Calculated properties

With r2SCAN+D3(BJ), we obtain for ordered Ga0.875Al0.125S (P3m1) (uniaxially strained by +1% along [11-20]) a mean transverse strain of -0.228 %.